First-principles data

Compound	Space group	System	experiment	Functional	Remark	Calculated VBM–CBM gap [eV]
TiTa	Pmm2	-	-	DFT (PBEsol)	-	0.00
hunchunite (PbAu2)	-	-	band gap = 0 eV (a metal, no gap)	HSE06+D3(BJ)	-	0.00
HfSiC2	No. 156	-	-	WC	-	0.64
Ca3AsSb	No. 221	-	-	DFT (PBE)	-	0.49
ZrMoS4	P-6m2	-	-	GFN1-xTB (tight binding)	doubtful: it relaxed to a cell whose proportions differ from the given one's by over 8%	0.47
GeC (germanium carbide)	No. 187	-	-	rev-vdW-DF2	-	1.34
AsSb3	Cm	+1% biaxial strain in the (100) plane	-	DFT-LDA	-	0.00
ReSTe	No. 160	-	-	DFT (PBE)	-	0.00
AgLaO2	No. 166	-	-	HSE06@PBE	doubtful: the step to a band edge, which was taken from another method's bands, may not hold here	4.26
Al3SbAs2O12	No. 5	-	-	PBE0@PBE	-	5.78
Ni5Fe2	No. 166	(11-20)-plane biaxial strain: +0.75%	-	DFT (PBEsol)	-	0.00
LaLuF6	P2/m	-	-	HSE06@PBE	doubtful: the result may have an error that comes from the set-up or the analysis	11.09
WMo3S8	Pmm2	-	-	vdW-DF-C09	-	0.74
SnPbO2	No. 160	(0001)-plane biaxial strain: +3%	-	r2SCAN meta-GGA	-	1.50
ordered MgS0.75Te0.25	No. 6	+2.25% uniaxial strain parallel to [010]	-	PBE0@PBE	-	3.75
ordered GeS0.5Te0.5	No. 6	(001)-plane biaxial strain: +2%	-	DFT (PBEsol)	-	0.00
Nb2BiKO6	No. 123	-	-	DFT (PBE)	-	0.00
BiLi5O	No. 216	at a pressure of 4 GPa	-	HSE06@PBE	-	1.18
Mg5Cd3S8	P222	-	-	HSE06@PBE	-	3.41
cubic perovskite strontium titanate	-	-	band gap = 3.25 eV (cubic perovskite)	GW (G0W0@LDA)	-	3.39
Zn3Au	No. 187	-	Zn3Au (primitive cubic, Pm-3n): band gap = 0 eV (a metal, no gap)	AM05	-	0.00
MgCd3Se4	Amm2	-3% uniaxial strain along [100]	-	HSE06@PBE	-	1.59
Pt4AgZnIn2	P4/mmm	-	-	DFT-LDA	-	0.00
TaLi7O6	No. 146	-1.5% uniaxial strain parallel to [1-100]	-	DFT (PBEsol)	-	4.44
Al3YO6	No. 146	+2.4% strain along the [0001] axis, no transverse cell relaxation	-	HSE06@PBE	-	6.91
wurtzite AlN	P63mc	+2.4% uniaxial strain along [11-20]	unstrained AlN (wurtzite, P63mc): band gap = 6.28 eV (300 K)	HSE06@PBE	-	5.35
rock-salt sodium bromide	No. 225	at a pressure of 8 GPa	NaBr (Fm-3m) at ambient pressure: band gap = 7.7 eV (single crystal)	DFT (PBEsol)	-	4.84
Ir2Sb	No. 225	-	-	r2SCAN meta-GGA	-	0.00
ScIrSi3	I4mm	+4.5% uniaxial strain along [110], other dimensions held	-	DFT (PBEsol)	-	0.00
MgMoN2	P63/mmc	-	-	DFT (PBEsol)	-	0.83
Ga3AlN3P	P3m1	+6.75% shear strain between [0001] and [1-100]	-	DFT (PBEsol)	-	0.00
Si8CGe7	No. 5	(001)-plane biaxial strain: +1.5%	-	DFT-LDA	-	0.26